At the PET-OMat-S (machine-learned potential) level, CeIrAl4Ge2 [P4/mmm] shows a C44 of 53.31 GPa, an isotropic Poisson ratio (VRH) of 0.278, a vL (polycrystal) of 4.923 km/s, a vt (polycrystal) of 2.732 km/s and a Debye temperature from elastic constants of 340.4 K.

At the HSE06 hybrid DFT level, MgSiO3 post-perovskite shows a strong optical absorption onset E_onset at 10 μm⁻¹ of 8.447 eV, an optical reflectivity at a wavelength of 589 nm of 6.846 %, a n(589 nm) of 1.709, an imaginary refractive index (589 nm) of 0.000, a n(193 nm) of 1.845 and an imaginary refractive index (193 nm) of 0.000. Measurements on MgSiO3 (clinoenstatite) find a refractive index of 1.66 (at 589 nm, single value).

At the MACE-MPA-0+D3(BJ) (machine-learned potential) level, orthorhombic CClF3 [Cmc21] (under 1 GPa pressure) (remark: doubtful: it relaxed to a cell whose proportions differ from the given one's by over 8%) shows an average volume per atom of 15.3 Å³ per atom.

According to r2SCAN meta-GGA, tetragonal FeBiO4 [I41/a] (under 1.5 GPa pressure) has a relative volume change of -1.261 %.

According to revTPSS, trigonal InAl3As2Bi2 [P3m1] (with the lattice vectors of InAl3As2Sb2) has an electronic density of states near the Fermi level (within about 0.2 eV) of 0.137 states/eV per atom.

According to mBJ, monoclinic Sr2LuInTe4 [P2/m] has a calculated band gap of 0.22 eV.

According to N12-SX, C5FeO5 [C2/c] (at 6 GPa) has a calculated band gap of 4.67 eV.

According to HSE06+D3(BJ), triclinic C10H5ClF2N2OS [P-1] has a calculated band gap of 3.66 eV.

According to HSE03, rhombohedral Fe2Co2In [R-3m] has a total magnetic moment per atom of 1.90 μB per atom.

According to r2SCAN meta-GGA, La2YBiTe2 [Imm2] (+2.4% uniaxial strain along [001], other dimensions held) has an electronic density of states near the Fermi level (within about 0.2 eV) of 0.564 states/eV per atom, an E(ε) − E(0) of 5.493 meV atom⁻¹ and a uniaxial stress (tension positive) of 2.114 GPa.

According to DFT (PBEsol), tetragonal Pb2BiTaO6 [P4/mmm] (under 2 GPa pressure) has an average volume per atom of 14.8 Å³ per atom.

At the DFT-LDA level, orthorhombic Ta3GeN [Cmcm] shows an electronic density of states near the Fermi level (within about 0.2 eV) of 0.444 states/eV per atom.

According to HSE06 hybrid DFT, triclinic AlGa3Sn4O14 [P1] (with the lattice vectors of AlGa3Ge4O14) (remark: doubtful: a control may not isolate what it is meant to, or may not be quite as described) has a calculated band gap of 2.98 eV.

According to r2SCAN meta-GGA, cubic TaAg3 [Pm-3m] has an average volume per atom of 17.6 Å³ per atom.

At the WC level, monoclinic Cs2PdHg2Cl8 [C2/m] shows an average electron effective mass of 2.45 m_0.

At the DFT (PBEsol) level, tetragonal ZrNbSi2Bi2 [P4mm] (uniaxially strained by +2.4% along [001]) shows an average volume per atom of 20.2 Å³ per atom.